Calculated properties

We ran DFT-PBEsol on neutral interstitial Zn (Zn_i) in MgZn5S5Te in P3m1, no. 156 (48-atom cell, from the pure elements) and found that its formation energy is 1.78 eV. When substitutional Au on the W site (Au_W) in tungsten diphosphide in Cmc21, no. 36 (25% Au) is calculated with DFT-PBEsol, the electronic DOS in a window of about ±0.4 eV centered on the Fermi energy is 0.325 states/eV per atom.